Computed values

silicon on the hafnium site near the interface of o-Hf0.5Zr0.5O2(100) on a-SiO2, 6.3 Å into the orthorhombic Hf0.5Zr0.5O2 from interface 1, at a site bonded to 7 O / r2SCAN (remark: one site in one model; a metastable level in HSE06; involves a charge at which the stack's own anions bond to each other; the same calculation in HSE06 missed its lab check) / position of the +2/+1 level above the valence-band top of orthorhombic Hf0.5Zr0.5O2 0.35 eV